Calculated properties

gaseous Si(OMe)3(Me-amd), name: (N,N'-dimethylacetamidinato)trimethoxysilane / ωB97M-V//ωB97X-D3(BJ) / N 2p contribution to the orbital from which the electron is removed in vertical ionisation: 80 % / H 1s contribution to the orbital from which the electron is removed in vertical ionisation: 10 % / C 2p contribution to the orbital from which the electron is removed in vertical ionisation: 6 % / r_rms of the orbital vacated on vertical ionisation: 1.9 Å
gaseous MgCl(NEtMe), name: chloro(ethylmethylamido)magnesium / ωB97M-V//ωB97X-D3(BJ) / N 2p contribution to the orbital from which the electron is removed in vertical ionisation: 76 % / H 1s contribution to the orbital from which the electron is removed in vertical ionisation: 18 % / r_rms of the orbital vacated on vertical ionisation: 1.5 Å